First-principles data

Task: estimate the DFT (PBEsol) result for ZrTiN2 (P4/mmm) (-1% uniaxial strain along [001]).
Answer: calculated Eg 0.00 eV

Q: What does LDA (VWN) give for aluminum nitride (Fm-3m)?
A: The calculated Eg is 4.45 eV.
Experiment gives AlN (hexagonal, P63mc) a band gap of 6.0 eV.